{"compound": "Fe2CoNi (1 1 0)", "space_group": "P4/mmm, tetragonal", "system": "3.4 Å thick", "method": "LDA", "work function [eV]": 5.1}
{"compound": "TiNbO4 (1 0 0)", "space_group": "Cmmm, orthorhombic", "system": "13.2 Å thick", "method": "optB86b-vdW+U", "work function [eV]": 4.8}
{"compound": "TaWSi4 (1 0 0)", "space_group": "C2/m, monoclinic", "system": "16.0 Å thick", "method": "PBEsol", "work function [eV]": 4.3}
{"compound": "CuInF4 (1 0 0)", "space_group": "C2/m, monoclinic", "system": "10.3 Å thick", "method": "PBEsol", "work function [eV]": 5.3}